First-principles data

ordered Cu5Sn0.5Ge0.5 in No. 12, P = 1.5 GPa by HISS → density of electronic states g(E) within roughly 0.4 eV on either side of the Fermi level 0.203 states/eV per atom